Calculated properties

With HSE06 on r2SCAN geometries, we obtain for a Ga atom (neighbours O at 1.80, 1.85, 1.88 and 1.97 Å; nearest metal Zn at 2.94 Å; 4.08 Å from the defect) at an O vacancy (charge +1; the missing O was bonded to 2 In, 1 Ga and 1 Zn; nearest metals Ga at 1.8 Å, Zn at 2.3 Å, In at 2.4 Å, In at 3.1 Å and Ga at 3.7 Å) in reduced-density amorphous InGaZnO4 (ρ = 5.24 g cm⁻³) (remark: not checked against measurements; a learned potential made the glass; this method's Ga and In couplings were 30 to 70% too small in two measured radicals; the isotropic part lacks core polarization; this form is never the stable one in HSE06) an isotropic ⁶⁹Ga hyperfine coupling of 81.7 MHz, a principal ⁶⁹Ga hyperfine value (smallest in size) of 76.7 MHz, a principal ⁶⁹Ga hyperfine value (middle in size) of 77.4 MHz and a principal ⁶⁹Ga hyperfine value (largest in size) of 91.1 MHz.